| Compound | Symmetry | Functional | Result |
|---|---|---|---|
| orthorhombic CsGaH4 | Pnma | r2SCAN meta-GGA | enthalpy of formation -0.28 eV/atom |
| TmIn3 | Pm-3m | r2SCAN meta-GGA | avg. Bader vol. (Tm) 17.5 Å3; avg. Bader vol. (In) 26.1 Å3 |
| rhombohedral WCr2Rh9 | R3m | r2SCAN meta-GGA | modulus of rigidity (G) 137 GPa; modulus of elasticity in tension 349 GPa; Poisson's ratio 0.27; calculated density 12.2 g/cm³; bulk modulus (K) 257 GPa; A_U 0.18 |
| Sc3ZrAl8 | R3m | r2SCAN meta-GGA | density of states at the Fermi level 0.39 per eV per atom |
| tetragonal Ag3CuS2 | I41/a | r2SCAN meta-GGA | bulk modulus (K) 36.6 GPa |
| Rh3Cu4 | I4/mmm | r2SCAN meta-GGA | net magnetization 0.00 μB per atom |
| monoclinic Sc6Sb5Te | C2/m | r²SCAN+rVV10 | volume-normalised absorption cross-section of a small spherical particle in water over 400–700 nm 12 μm²/μm³; volume-normalised absorption cross-section of a small spherical particle in water over 700–1350 nm 5.2 μm²/μm³ |
| orthorhombic Mo2Ni3Pt3 | Immm | r2SCAN meta-GGA | net spin magnetic moment including spin–orbit interaction 0.92 μB per formula unit |
| orthorhombic YMnAl | Imma | r2SCAN meta-GGA | maximum spin moment within an atomic sphere 3.82 μ_B; mean spin-splitting energy over the uppermost 1 eV of the occupied bands 0.174 eV; mean spin-splitting energy over the first 1 eV of the unoccupied bands 0.17 eV; largest transport spin polarization 58 %; energy by which the best altermagnetic configuration is favored over the best non-altermagnetic one 34 meV per magnetic atom |
| Na2Zn(SO4)2·4H2O | P21/c | r2SCAN meta-GGA | modulus of rigidity (G) 21.9 GPa; modulus of elasticity in tension 55.3 GPa; Poisson's ratio 0.27; calculated density 2.55 g/cm³; bulk modulus (K) 39.2 GPa; A_U 0.29 |
| rhombohedral C12H24B2F8Na5NdO21 | R32 | r²SCAN+rVV10 | enthalpy of formation -1.43 eV/atom |
| orthorhombic Ce3WN6 | Cmc21 | r2SCAN meta-GGA | r2SCAN band gap before spin-orbit correction 1.45 eV |
| monoclinic CaCuGe2O6 | C2/c | r²SCAN+U | Cu atomic magnetic moment μ(Cu) 0.71 μ_B |
| tetragonal Mg15In4Ga | P4/mmm | r2SCAN meta-GGA | plasma frequency ω_p 7.14 eV; v_F,rms 10.7 ×10⁵ m/s; interconnect figure of merit ρλ 10.7 ×10⁻¹⁶ Ω m²; plasma frequency along the direction where it is lowest 6.78 eV; ħω_p (max) 7.32 eV; resistivity scaling figure of merit ρλ for the best axis 10.2 ×10⁻¹⁶ Ω m² |
| orthorhombic ScZrAu | Cmcm | r2SCAN meta-GGA | plasma frequency ω_p 3.09 eV; v_F,rms 3.13 ×10⁵ m/s; interconnect figure of merit ρλ 17.7 ×10⁻¹⁶ Ω m²; plasma frequency along the direction where it is lowest 2.50 eV; ħω_p (max) 3.55 eV; resistivity scaling figure of merit ρλ for the best axis 15.0 ×10⁻¹⁶ Ω m² |
| orthorhombic Ba3Ag3InTe6 | Cmc21 | r²SCAN+rVV10 | calculated minimum direct band gap with spin-orbit coupling 0.84 eV |